Computed values

With r2SCAN, we obtain for V_Ba× in rhombohedral Ba2CaBiO6 (barium calcium bismuth oxide) (R-3, #148) (relative to the pure elements, supercell of 30 atoms) a defect formation energy of 10.49 eV.
Calculations on the (010) surface of MnFe3Co (Cm) (5.9 Å film) with HSE06 yield a net moment of 2.88 μB per atom.
With MEAM (force field), we obtain for orthorhombic Cr-Mn-Ni compound CrMn3Ni2 (Amm2, #38) a bulk modulus of 158 GPa.
With r2SCAN, we obtain for La2PdIn2 (C2/m) a lattice constant a of 12.42 Å, a lattice constant b of 4.084 Å, a lattice constant c of 13.02 Å, a density of 7.019 g/cm³, a mean distance to the nearest neighbour of 2.876 Å and a β of the conventional cell of 118.4 °.
With r²SCAN+rVV10, we obtain for Mn substituting for Sc in rock-salt ScS (Fm-3m) (1 in 16) a substitution energy of 2.17 eV.
Calculations on I substituting for Te (site 1 of 2) in Pt4SSe5Te2 (P3m1) (1 in 6) with r²SCAN+D3(BJ) yield a density of states within about 0.4 eV of the Fermi level of 0.302 states/eV per atom.
Calculations on monoclinic Ca-Ag-In compound CaAg6In6 (C2/m, #12) with r²SCAN+SOC yield a density of states within about 0.4 eV of the Fermi level of 0.319 states/eV per atom.
With HSE06, we obtain for Zn substituting for Tl (site 2 of 2) in NaTl3Cu4Te2O12 (C2/m) (1 in 6) (remark: not the ground state) a calculated widest gap near the Fermi level of 2.558 eV, a calculated gap between filled and empty levels of 0.055 eV, a net spin moment of the cell of 7 μB and a largest spin moment on one atom of 0.732 μB.
With HSE06, we obtain for Zn substituting for Pd (next to 4 Pd and 8 Pt) in IrPt4Pd3 (C2/m) (1 in 12) a density of states within about 0.4 eV of the Fermi level of 0.934 states/eV per atom.
With r2SCAN, we obtain for Se substituting for F (2-fold site) in a sheet of PtOF2 (1 in 16) a substitution energy of 2.00 eV.
With r2SCAN, we obtain for a (100)-oriented surface of tetragonal SrSnS2F (P4/nmm, #129) (7.8 Å thin film) an electron affinity of 4.17 eV.
With HSE06, we obtain for a (11-20)-oriented surface of trigonal La-Y-Ga-Al compound LaYGa2Al2 (P-3m1, #164) (4.3 Å thin film) a density of states within about 0.2 eV of the Fermi level of 0.330 states/eV per atom.
Calculations on the (010) surface of MgBeCd2Te4 (Cm) (11.0 Å film) with r2SCAN yield a surface energy of 0.26 J/m².
Calculations on W3MoCu2Al10 (P4/mmm) with PBEsol yield a density of states within about 0.4 eV of the Fermi level of 0.181 states/eV per atom.
Calculations on a neutral Os-on-Li antisite (6-fold site) in Li4OsH6 (R-3c) (44-atom cell) with LAK yield a net spin moment of the cell of 1 μB and a largest spin moment on one atom of 0.706 μB.
With MACE-MPA-0 (machine-learned potential), we obtain for tetragonal Pt-Ni-Al compound Pt3Ni4Al7 (P4/mmm, #123) a shear modulus (Hill average) of 49.75 GPa, a Young's modulus (Hill average) of 137.0 GPa, an elastic constant C11 of 223.2 GPa, an elastic constant C12 of 157.7 GPa, an elastic constant C13 of 177.7 GPa and an elastic constant C33 of 201.8 GPa.